Computed values

Within HSE06 on r2SCAN+rVV10 geometries, a free-standing (010) slab of polar orthorhombic (Pca21) ZrO₂ with 4 cation layers (top and bottom surfaces each losing 2 O per 27 Å² cell and gaining 2 F per O lost, polar direction c) (remark: not checked against measurements; it may have no barrier to the lower form; only metastable; the k-mesh can miss a band edge) is found to have an E_EA from the bulk CB edge on the high-vacuum-level side of the film of 5.16 eV and an EA (bulk band edge, lower-vacuum-level surface) of 3.25 eV.

a free-standing Hf₀.₅Zr₀.₅O₂ slab (parent phase: antipolar orthorhombic Pbca, orientation: (100), cation layers: 6) (bare 2×1 slab, Hf and Zr on alternating cation planes, indices based on a 10.0 × 5.2 × 5.1 Å unit cell) was studied in one-shot HSE06 on r2SCAN+rVV10 orbitals and geometries (remark: not checked against measurements; the k-mesh can miss a band edge), where its χ (bulk CBM, two-surface average) equals 3.56 eV.

a free-standing (010) slab of polar orthorhombic (Pca21) HfO₂ with 6 cation layers (polar axis [001], H₂O-covered surfaces (2 H₂O/26 Å² each)) was studied in HSE06 on r2SCAN+rVV10 geometries (remark: not checked against measurements; sensitive to the arrangement of H; the k-mesh can miss a band edge), where its χ (bulk CBM, two-surface average) equals 1.88 eV.

Within HSE06 on r2SCAN+rVV10 geometries, a free-standing (10-10) film of 2 cation layers cut from hexagonal (P-3m1) La2O3 (indexed with a = 3.9 Å, b = 3.9 Å, c = 6.1 Å, no adsorbates) (remark: not checked against measurements; it may have no barrier to the lower form; only metastable; the k-mesh can miss a band edge) is found to have a χ (bulk CBM, two-surface average) of 1.27 eV.

a free-standing (110) film of 8 cation layers cut from zinc blende (F-43m) ZnO (indexed with a = 4.5 Å, b = 4.5 Å, c = 4.5 Å, no adsorbates) was studied in one-shot HSE06 on r2SCAN+rVV10 orbitals and geometries (remark: not checked against measurements; the k-mesh can miss a band edge), where its χ (bulk CBM, two-surface average) equals 4.83 eV.

a self-standing TiO₂(010) film of 6 cationic layers derived from the bulk brookite structure (indexed with a = 9.2 Å, b = 5.4 Å, c = 5.1 Å, no adsorbates) was studied in one-shot HSE06 on r2SCAN+rVV10 orbitals and geometries (remark: not checked against measurements; one-shot gaps come out too wide in this compound; the k-mesh can miss a band edge), where its χ (bulk CBM, two-surface average) equals 3.90 eV.

Within one-shot HSE06 on r2SCAN+rVV10 orbitals and geometries, the 13-cation-layer rutile (P42/mnm) GeO₂(001) slab in vacuum (nothing adsorbed on either face) (remark: not checked against measurements; the k-mesh can miss a band edge) is found to have a χ (bulk CBM, two-surface average) of 4.35 eV.

a free-standing β-Ga₂O₃ (010) slab (C2/m phase) with 7 cation layers (indexed with a = 12.2 Å, b = 3.0 Å, c = 5.8 Å, no adsorbates) was studied in one-shot HSE06 on r2SCAN+rVV10 orbitals and geometries (remark: not checked against measurements; it may have no barrier to the lower form; only metastable; the k-mesh can miss a band edge), where its E_EA from the bulk CB edge on the high-vacuum-level side of the film equals 4.44 eV and its EA (bulk band edge, lower-vacuum-level surface) equals 4.25 eV.